Within MACE-MPA-0 (machine-learned potential), La2Au4ZnGaIn2 (C222) is found to have a bulk modulus of 76 GPa.

Within HSE06+BSE, SiH3I (Pmn21, No. 31) (at the lattice parameters of SiH3Br) is found to have an exciton binding energy (lowest direct state) of 0.974 eV, a lowest dipole-allowed exciton energy of 3.732 eV and a RI at 589 nm (incl. excitons) of 2.016.

Within HSE06 hybrid DFT, Sr3Sc2O7 (I4/mmm, No. 139) is found to have a DOS near EF (about ±0.4 eV) of 0.715 states/eV per atom.

Within r²SCAN-L, CdZnIn4O8 (R3m) (-0.8% biaxial strain in the (0001) plane) is found to have a calculated Eg of 0.7 eV.

Within r2SCAN meta-GGA, Co2NiIn2 (R3m, No. 160) is found to have an average volume per atom of 15 Å3/atom.

SrHfPt2 (Cmmm, No. 65) was studied in PET-OMat-S (machine-learned potential), where its average volume per atom equals 22 Å3/atom.

Within HSE12s, InAlPSb (Pmm2, No. 25) (at the lattice parameters of InGaPSb) is found to have a calculated Eg of 0.9 eV.

Within GGA-PBEsol, SrRhZn (P-6m2) is found to have a Debye temperature ΘD from the average sound velocity of 236.6 K.

Within GGA-PBEsol, Sn4Se2STe (Cmmm, No. 65) is found to have a formation energy from the elements of -0.4 eV/atom.

Within GGA-PBEsol, Sc3Cu2Zn (P4/mmm, No. 123) is found to have an a-axis lattice constant of 3.223 Å, a c lattice constant of 9.829 Å, a ρ_calc of 5.325 g/cc and an average nearest-neighbor distance ⟨dNN⟩ of 2.787 Å.

LuGeBi (Cmcm, No. 63) was studied in r²SCAN-L, where its average volume per atom equals 25 Å3/atom.

BaCa2MgO (P4/mmm, No. 123) (at the lattice parameters of BaSr2MgO) was studied in GGA-PBEsol, where its average nearest-neighbor distance ⟨dNN⟩ equals 2.840 Å and its ⟨d⟩ from the Ca site to its 2 NNs equals 2.564 Å.